Ni-diopside (CaNiSi2O6) by r2SCANh → enthalpy of formation -2.88 eV atom⁻¹
MnFeCo2 in P4/mmm, dilute V solute by r2SCAN → ΔH_sol(V) -0.83 eV, ΔH_sol(V) at saturation -0.43 eV, relaxation volume of the V solute 2.9 Å³
CaThNb2O8 in C2 by r2SCAN → density 6.22 g/cm³, energy relative to the most stable decomposition products 1 meV per atom, E_coh per atom 7.03 eV atom⁻¹; vs measured: CaThNb2O8 (monoclinic, C2/c): density = 6.18 g/cm³ (powder)
MgNi3Rh3P4 in P-6m2 by r2SCAN → enthalpy of formation -0.69 eV atom⁻¹
Cu16MnFe8Si7Se32 in C2 by r2SCAN → mean atomic volume 21.1 Å³/atom
double perovskite Ca2ZnWO6 by r2SCAN → G 68 GPa, Young modulus 178 GPa
gamma-brass Fe2Zn11 by r2SCAN → density 7.80 g/cm³, energy relative to the most stable decomposition products 13 meV per atom, E_coh per atom 1.97 eV atom⁻¹, electronic DOS g(EF) 0.33 per eV per atom
dolomite-type CaSn(BO3)2, (01-12) surface by the study of adsorption in HSE06+D4 (starting from r2SCAN's structures) → HSE06-D4 adsorption energy of OH 1.45 eV
HfTiO4 in P21212, (012) surface by r2SCAN → surface energy per unit area 1.23 J/m2
BaZrTeO6 in P-31c by HSE06 → calculated energy gap 4.62 eV
Sr3Ga2O6 in P1 by r2SCAN+rVV10 → magnetic moment 0.00 μ_B/atom
Be2Si2AsP3 in C2, C(i) defect by the study of a defect (r2SCAN, against HSE06's band edges) → defect formation energy at mid-gap under the most favorable growth conditions 4.23 eV, interstitial formation energy at mid-gap (elemental reference) 4.10 eV